Compound & Symmetry & Case & Functional & Bader charge of one O atom 4.2 Å from the defect center [e] & Bader charge of one Si atom 4.6 Å from the defect center [e] \\
\hline
quartz (silica) & P3$_2$21, #154 & B on the Si site neighboring Sn on the Si site, defect charge of -1 & DFT-r2SCAN & -1.62 & 3.22 \\